First-principles data

zinc-blende ZnSe, (110) face, 17.9 Å film by PBE (remark: doubtful: it includes the strain energy of another functional's geometry) => surface energy per unit area 0.38 J/m² [measured: surface energy = 0.6 J/m² ((110) face, fracture energy, fracture experiments)]
B2 HfRu [Pm-3m], (110) surface, 13.6 Å film by revPBE (remark: doubtful: it includes the strain energy of another functional's geometry) => surface energy per unit area 2.13 J/m²
lithium selenogallate [No. 160], (11-20) face, 10.1 Å film by PBE => surface energy per unit area 0.21 J/m²
HfZrTiN3 [Imm2], (010) surface, 4.4 Å film by PBEsol => surface energy per unit area 1.62 J/m²
AgCoAl [No. 107], (100) face, 5.8 Å film by PBE (remark: doubtful: it includes the strain energy of another functional's geometry) => surface energy per unit area 1.65 J/m²
Li2PdIn [F-43m], (110) surface, 6.7 Å film by CHGNet 0.3.0 (machine-learned potential) => surface energy per unit area 0.41 J/m²
orthorhombic tridymite (silicon dioxide) [No. 20], (110) face, 13.1 Å film by PBEsol+D3(BJ) (remark: doubtful: it includes the strain energy of another functional's geometry) => surface energy per unit area 1.90 J/m² [measured: SiO2 (phase not stated): mean surface energy = 0.3 J/m²]
GaVC2 [No. 160], (11-20) face, 9.8 Å film by MACE-MPA-0 (machine-learned potential) => surface energy per unit area 1.66 J/m²
gallium(III) phosphide [No. 166], (0001) face, 12.9 Å film by LDA (remark: doubtful: it includes the strain energy of another functional's geometry) => surface energy per unit area 1.64 J/m² [measured: GaP (zinc-blende, F-43m): surface energy = 1.9 J/m² ((110) face)]
iron palladium [No. 166], (11-20) face, 6.7 Å film by SevenNet-l3i5 (machine-learned potential) => surface energy per unit area 1.55 J/m²
silver(I) chloride [No. 186], (10-10) face, 7.3 Å film by rSCAN (remark: doubtful: it includes the strain energy of another functional's geometry) => surface energy per unit area 0.13 J/m²
BaCd2P2 [No. 164], (10-11) face, 10.3 Å film by r2SCAN => surface energy per unit area 0.43 J/m²
Ta2WMoSi8 [No. 35], (010) face, 8.0 Å film by PBE => surface energy per unit area 2.08 J/m²
ScCuTe2 [P3m1], (11-20) surface, 4.2 Å film by RPBE (remark: doubtful: it includes the strain energy of another functional's geometry) => surface energy per unit area 0.17 J/m²
cadmium metagermanate [No. 167], (11-20) face, 10.6 Å film by rev-vdW-DF2 (remark: doubtful: it includes the strain energy of another functional's geometry) => surface energy per unit area 0.97 J/m²
Mg2PCl [No. 156], (11-20) face, 7.9 Å film by PET-MAD-S 1.6 (machine-learned potential) => surface energy per unit area 0.68 J/m²